* SiH3I adsorbed on Co/Si-terminated CoSi2(110): r2SCAN+rVV10//rev-vdW-DF2 (remark: the same calculation in rev-vdW-DF2 missed its lab check) adsorption energy (negative if bound) -1.72 eV, formation energy (against SiH4(g), HI(g) and H2(g)) -2.41 eV
* 1,3-CHD* on Ir(111) precovered with 2.9 PF₃ nm⁻², 1.03 nm² cell, chd: 1,3-cyclohexadiene: rev-vdW-DF2 (remark: this method missed its lab check on clean surfaces) adsorption energy (negative if bound) -2.32 eV, change in adsorption energy from the clean surface (positive if weaker) 0.21 eV
* bare m-ZrO₂(-111) with adsorbed GeCl₄, coverage 0.75 per nm², intact: RPBE-D3//r2SCAN+rVV10 (remark: not checked against measurements; at best metastable, as a reacted form is lower in r2SCAN+rVV10) adsorption energy (negative if bound) -1.15 eV
* HCOOH adsorbate on Ru(10-15) predosed with 1.2 dmpd per square nanometre, 1.69 nm² cell, dmpd: 2,4-dimethylpentadienyl: r2SCAN+rVV10//rev-vdW-DF2 (remark: the same calculation in rev-vdW-DF2 missed its lab check on clean surfaces) adsorption energy (negative if bound) -1.45 eV
* BH3 adsorbed on Mo(110) precovered with 6.2 I per nm², 1.12 nm² cell: optB88-vdW//rev-vdW-DF2 (remark: the same calculation in rev-vdW-DF2 missed its lab check on clean surfaces) adsorption energy (negative if bound) -1.84 eV, change in adsorption energy from the clean surface (positive if weaker) 0.97 eV
* SiH(NMe2)3 adsorbed on fluorinated β-Ga2O3(010), with 2.9 terminal F and 8.7 bridging F per nm², coverage 0.73 per nm², intact: rev-vdW-DF2//r2SCAN+rVV10 (remark: not checked against measurements; the surface is metastable, as it has a lower form) adsorption energy (negative if bound) -2.52 eV
* SiH₃Cl* on NbSi₂(10-12) (Si-terminated) with 6.5 Br per nm² pre-adsorbed, 1.53 nm² cell: RPBE//rev-vdW-DF2 (remark: the same calculation in rev-vdW-DF2 missed its lab check on clean surfaces; the surface itself rearranges) adsorption energy (negative if bound) 0.22 eV
* RhCl(PF3)2 adsorbed on Rh(111) precovered with 11.4 Al per nm², 1.57 nm² cell: r2SCAN+rVV10//rev-vdW-DF2 (remark: the same calculation in rev-vdW-DF2 missed its lab check on clean surfaces; the surface itself rearranges; the layer rearranges into a lower form than its reference; an adsorbed state may be short-lived; it may split as it lands; the search may have missed a lower arrangement of the layer; the slab's lower magnetic state isn't used) adsorption energy (negative if bound) -4.83 eV
* ZrCl4 adsorbed on bare tetragonal SrTiO3(001), TiO2-ended, coverage 0.83 per nm², intact: ωB97M-V//r2SCAN+rVV10 (remark: not checked against measurements; the real surface's reconstruction is left out) adsorption energy (negative if bound) -5.61 eV
* acetic acid adsorbed on AlN(0001), with three F for every four top Al atoms, coverage 1.00 per nm², intact: rev-vdW-DF2//r2SCAN+rVV10 (remark: not checked against measurements; the slab has an unscreened polarization field; a bond of the surface opens) adsorption energy (negative if bound) -2.70 eV
* CuI adsorbed on the Al-terminated θ-CuAl₂(001) surface at an Al precoverage of 15.7 per nm², 1.46 nm² cell: r2SCAN+rVV10//rev-vdW-DF2 (remark: the same calculation in rev-vdW-DF2 missed its lab check on clean surfaces; the surface itself rearranges; it may split as it lands) adsorption energy (negative if bound) -3.96 eV, change in adsorption energy from the clean surface (positive if weaker) -0.45 eV
* SiH₃CH₃/NiSi(111) adsorption system (Ni/Si-terminated, 8.6 CO/nm² preadsorbed), 1.16 nm² cell: RPBE//rev-vdW-DF2 (remark: the same calculation in rev-vdW-DF2 missed its lab check on clean surfaces; the surface itself rearranges) adsorption energy (negative if bound) 0.31 eV, change in adsorption energy from the clean surface (positive if weaker) 0.16 eV
* Co(tmeda)Cl2 adsorbed on Co/Si-terminated CoSi(100) precovered with 2.6 N(CH3)2 per nm², 1.56 nm² cell, tmeda: tetramethylethylenediamine: r2SCAN+rVV10//rev-vdW-DF2 (remark: the same calculation in rev-vdW-DF2 missed its lab check on clean surfaces; the energy of spin polarization is rev-vdW-DF2's; an adsorbed state may be short-lived; the slab's lower magnetic state isn't used) adsorption energy (negative if bound) -1.71 eV, change in adsorption energy from the clean surface (positive if weaker) 1.47 eV
* PH3 adsorbed on Co(0001), with a full layer of H in fcc hollows, coverage 1.19 per nm², intact: RPBE (remark: not checked against measurements) adsorption energy (negative if bound) 0.23 eV
* RhF₄ adsorbed on Si-terminated MnP-structured RhSi(011) (b < a < c) precovered with 7.6 F nm⁻², 1.58 nm² cell: rev-vdW-DF2 (remark: this method missed its lab check on clean surfaces; the surface itself rearranges; an adsorbed state may be short-lived; the search may have missed a lower arrangement of the layer) adsorption energy (negative if bound) -4.62 eV, change in adsorption energy from the clean surface (positive if weaker) 1.25 eV
* EtOH adsorbed on α-cristobalite SiO2(101) with 4.9 NH2 per nm², coverage 0.61 per nm², intact: RPBE-D3//r2SCAN+rVV10 (remark: not checked against measurements; the surface is metastable, as it has a lower form) adsorption energy (negative if bound) -0.63 eV
* Ru(Me-amd)2(CO)2 adsorbed on Al-terminated RuAl(100) precovered with 22.3 Ru per nm², 1.61 nm² cell, Me-amd: N,N'-dimethylacetamidinate: r2SCAN+rVV10//rev-vdW-DF2 (remark: the same calculation in rev-vdW-DF2 missed its lab check on clean surfaces; may include the slab's own magnetism; an adsorbed state may be short-lived; the search may have missed a lower arrangement of the layer) adsorption energy (negative if bound) -6.92 eV
* octafluorocyclobutane adsorbed on bare InP(110), coverage 0.68 per nm², intact: ωB97M-V//r2SCAN+rVV10 (remark: the same calculation in r2SCAN+rVV10 missed its lab check) adsorption energy (negative if bound) -0.50 eV
* CO adsorbed on As-S dimer-terminated GaAs(100)-(2×2), coverage 0.78 per nm², intact: ωB97M-V//r2SCAN+rVV10 (remark: not checked against measurements; a bond of the surface opens) adsorption energy (negative if bound) 0.04 eV
* single Cl atom on the (110) facet of CoAl terminated by both Al and Co, precovered with 7.7 Cl per square nanometre, 0.91 nm² cell: RPBE//rev-vdW-DF2 (remark: the same calculation in rev-vdW-DF2 missed its lab check on clean surfaces) adsorption energy (negative if bound) -2.46 eV, change in adsorption energy from the clean surface (positive if weaker) 0.78 eV
* InMe3 adsorbed on bare amorphous Al2O3, coverage 0.90 per nm², intact: ωB97M-V//r2SCAN+rVV10 (remark: not checked against measurements; partly dissociated, with a bond stretched by over 18%; one small patch, and a learned potential made the glass; at best metastable, as a reacted form is lower in r2SCAN+rVV10) adsorption energy (negative if bound) -1.73 eV
* SiH₃CH₃ on Ni-terminated δ-Ni₂Si(100) (b < a < c setting) with 5.7 CO nm⁻² preadsorbed, 1.05 nm² cell: optB88-vdW//rev-vdW-DF2 (remark: the same calculation in rev-vdW-DF2 missed its lab check on clean surfaces; the layer rearranges into a higher form than its reference, and a lower one may exist) adsorption energy (negative if bound) -1.34 eV
* Ta(NtBu)(NEt2)3 adsorbed on bare TiN(111), ending in Ti, coverage 0.68 per nm², intact: r2SCAN+rVV10 (remark: this method missed its lab check; the slab's magnetism is unchecked; the slab's magnetism is probably much exaggerated; at best metastable, as a reacted form is lower in r2SCAN+rVV10) adsorption energy (negative if bound) -3.23 eV
* CH4 adsorbed on bare β-Si3N4(10-10), coverage 0.76 per nm², intact: ωB97M-V//r2SCAN+rVV10 (remark: not checked against measurements) adsorption energy (negative if bound) -0.28 eV
* Ni(CO)₄* on NiSi₂(111) (Si-terminated) with 5.2 I per nm² pre-adsorbed, 1.15 nm² cell: RPBE//rev-vdW-DF2 (remark: the same calculation in rev-vdW-DF2 missed its lab check on clean surfaces) adsorption energy (negative if bound) 0.31 eV, change in adsorption energy from the clean surface (positive if weaker) 0.11 eV
* WCl₅ adsorbed on fluorinated bixbyite In₂O₃(111) with 3.4 bridging F per nm², coverage 0.56 per nm², intact: HSE06-D3//r2SCAN+rVV10 (remark: not checked against measurements; partly dissociated, with a bond stretched by over 18%; the gap nearly closes, so it's sensitive to the cell and method; a bond of the surface opens) adsorption energy (negative if bound) -3.42 eV
* CH₃F adsorbed at the Si-terminated ZrSi₂(021) surface, indexed with c < a < b: rev-vdW-DF2 (remark: this method missed its lab check) adsorption energy (negative if bound) -0.30 eV, formation energy (against CH4(g), HF(g) and H2(g)) 0.81 eV
* MoCl5 adsorbed on Si(111), with one Cl on each top Si atom, coverage 0.87 per nm², intact: r2SCAN+rVV10 (remark: not checked against measurements; the gap nearly closes, so it's sensitive to the cell and method) adsorption energy (negative if bound) -0.37 eV
* PH₃/IrO₂(110) adsorption system with a bare substrate, coverage 0.83 per nm², intact: RPBE (remark: the same calculation in r2SCAN+rVV10 missed its lab check; the thin slab distorts; at best metastable, as a reacted form is lower in r2SCAN+rVV10) adsorption energy (negative if bound) -1.78 eV
* SiMe3F adsorbed on bare monoclinic HfO2(-111), coverage 0.76 per nm², intact: r2SCAN+rVV10 (remark: not checked against measurements; at best metastable, as a reacted form is lower in r2SCAN+rVV10) adsorption energy (negative if bound) -1.11 eV
* adsorbed acacH (enol) on the bare TiC(100) surface, coverage 0.82 per nm², intact: vdW-DF2 (remark: the same calculation in r2SCAN+rVV10 missed its lab check; a bond of the surface opens) adsorption energy (negative if bound) -0.93 eV
* CH₄ adsorbed on Pt(111)-(2×2)-O with 0.25 ML O in fcc hollows, coverage 0.94 per nm², intact: vdW-DF2 (remark: not checked against measurements) adsorption energy (negative if bound) -0.18 eV